{"compound": "Si(001)(2×1)-H", "system": "band of the Si-H stretch of SiH2 bonded to two Si (the higher in wavenumber of 2 such; one mode per cell) at the reacting site before the step H* + H* → H2(g) (with both atoms from the first of two neighbouring top atoms that aren't dimerised (SiH-H and GeH-H); each site atom also has an outer H), 2.4 nm² per periodic cell", "method": "rev-vdW-DF2", "harmonic frequency ω [cm^-1]": 2127}
{"compound": "amorphous SiO2 with 4.1 OH/nm²", "system": "band of the antisymmetric C-H stretch of CH3 bonded to O (4 modes per cell) at the reacting site after the step O-H* + Si(nPr)(OMe)3 → O-Si(nPr)(OMe)2* + MeOH, 1.5 nm² per periodic cell", "method": "rev-vdW-DF2", "remark": "such values missed their lab check in r2SCAN+rVV10; one small patch, and a learned potential made the glass; the product may have lower forms", "harmonic freq. (intensity-weighted avg.) [cm^-1]": 3008}